{"formula": "Ga1 In1 S2", "sg": "P63mc, no. 186", "xc": "PBE+D3(BJ)", "calculated density [g/cm^3]": 4.338, "mean nearest-neighbour (NN) spacing [Å]": 2.441, "lattice parameter along the a axis [Å]": 3.722, "length of lattice vector c [Å]": 15.87, "mean bond length between the S site and its 3 nearest neighbours [Å]": 2.441}
{"formula": "Mg2 Sr1", "sg": "P63/mmc, no. 194", "expt.": "a = 6.439, c = 10.494 Å (MgZn2 type (C14))", "xc": "LDA", "calculated density [g/cm^3]": 2.595, "mean nearest-neighbour (NN) spacing [Å]": 3.270, "lattice parameter along the a axis [Å]": 6.341, "length of lattice vector c [Å]": 10.01, "mean bond length between the Sr site and its 16 nearest neighbours [Å]": 3.718}
{"formula": "cubic SrSnO3", "expt.": "SrSnO3 (orthorhombic, Pnma): density = 6.56 g/cm³ (powder, X-ray density)", "xc": "GGA-PBEsol", "calculated density [g/cm^3]": 6.332, "mean nearest-neighbour (NN) spacing [Å]": 2.196, "lattice parameter along the a axis [Å]": 4.055, "mean bond length between the Sn site and its 6 nearest neighbours [Å]": 2.028}
{"formula": "La1 P5 Y4", "sg": "R-3m, no. 166", "xc": "GGA-PBE", "calculated density [g/cm^3]": 4.550, "mean nearest-neighbour (NN) spacing [Å]": 2.861, "lattice parameter along the a axis [Å]": 4.061, "length of lattice vector c [Å]": 49.78, "mean bond length between the P site and its 6 nearest neighbours [Å]": 2.873}